First-principles data

monoclinic Tl$_2$PaI$_2$Cl$_4$ in C2/m, no. 12 by r²SCAN+rVV10 shifted to the HSE06 gap -> long-wavelength refractive index 1.89, optical dielectric constant 3.59, refractive index at a wavelength of 589 nm 1.94, long-wavelength birefringence 0.148, optical birefringence at 589 nm 0.168, ν$_d$ 29
CrPSe2S2 in C2/m by r²SCAN+rVV10 shifted to the HSE06 gap -> long-wavelength refractive index 2.81, optical dielectric constant 7.88, refractive index at a wavelength of 589 nm 3.34, long-wavelength birefringence 0.409, optical birefringence at 589 nm 0.776, lowest photon energy with direct absorption coefficient α$_{dir}$ ≥ 1 μm⁻¹ 1.97 eV
Ra2US4 (radium uranium sulfide) in Pbam by r²SCAN+rVV10 shifted to the HSE06 gap -> long-wavelength refractive index 2.17, optical dielectric constant 4.72, refractive index at a wavelength of 589 nm 2.26, long-wavelength birefringence 0.076, optical birefringence at 589 nm 0.126, lowest photon energy with direct absorption coefficient α$_{dir}$ ≥ 1 μm⁻¹ 2.69 eV
trigonal YAgZnF$_6$ in P$\bar{3}$1c, no. 163 by r²SCAN shifted to the HSE06 gap -> long-wavelength refractive index 1.51, optical dielectric constant 2.28, refractive index at a wavelength of 589 nm 1.52, long-wavelength birefringence 0.031, optical birefringence at 589 nm 0.032, ν$_d$ 72
monoclinic FrCr$_5$S$_8$ in C2/m, no. 12 by r²SCAN shifted to the HSE06 gap -> long-wavelength refractive index 2.85, optical dielectric constant 8.15, refractive index at a wavelength of 589 nm 3.37, long-wavelength birefringence 0.160, optical birefringence at 589 nm 0.160, lowest photon energy with direct absorption coefficient α$_{dir}$ ≥ 1 μm⁻¹ 2.21 eV
triclinic C$_6$H$_{14}$Cl$_4$N$_2$Pd in P$\bar{1}$, no. 2 by r²SCAN+rVV10 shifted to the HSE06 gap -> long-wavelength refractive index 1.77, optical dielectric constant 3.12, refractive index at a wavelength of 589 nm 1.80, long-wavelength birefringence 0.074, optical birefringence at 589 nm 0.088, ν$_d$ 27
CsSeF6 in R-3m by r²SCAN shifted to the HSE06 gap -> long-wavelength refractive index 1.55, optical dielectric constant 2.41, refractive index at a wavelength of 589 nm 1.42, long-wavelength birefringence 0.009, optical birefringence at 589 nm 0.025, lowest photon energy with direct absorption coefficient α$_{dir}$ ≥ 1 μm⁻¹ 1.85 eV
triclinic MgIn$_2$VO$_6$ in P1, no. 1 by r²SCAN+U shifted to the HSE06 gap -> long-wavelength refractive index 2.07, optical dielectric constant 4.28, refractive index at a wavelength of 589 nm 2.14, long-wavelength birefringence 0.125, optical birefringence at 589 nm 0.144, ν$_d$ 17
Na6HgCl8 in Fm-3m by r²SCAN shifted to the HSE06 gap -> long-wavelength refractive index 1.66, optical dielectric constant 2.76, refractive index at a wavelength of 589 nm 1.69, ν$_d$ 34, lowest photon energy with direct absorption coefficient α$_{dir}$ ≥ 1 μm⁻¹ 4.68 eV, theoretical absorption onset energy minus bandgap 0.68 eV
tetragonal NaLaCu$_2$F$_8$ in I422, no. 97 by r²SCAN shifted to the HSE06 gap -> long-wavelength refractive index 1.49, optical dielectric constant 2.23, refractive index at a wavelength of 589 nm 1.50, long-wavelength birefringence 0.023, optical birefringence at 589 nm 0.025, ν$_d$ 81
rhombohedral CoPdO$_3$ in R$\bar{3}$, no. 148 by r²SCAN+U shifted to the HSE06 gap -> long-wavelength refractive index 3.02, optical dielectric constant 9.11, refractive index at a wavelength of 589 nm 3.64, long-wavelength birefringence 0.063, optical birefringence at 589 nm 0.123, lowest photon energy with direct absorption coefficient α$_{dir}$ ≥ 1 μm⁻¹ 2.29 eV
tetragonal ZrTaO$_4$ in I4$_1$md, no. 109 by r²SCAN shifted to the HSE06 gap -> long-wavelength refractive index 4.24, optical dielectric constant 18.0, refractive index at a wavelength of 589 nm 1.09, long-wavelength birefringence 1.222, optical birefringence at 589 nm 0.638, lowest photon energy with direct absorption coefficient α$_{dir}$ ≥ 1 μm⁻¹ 0.83 eV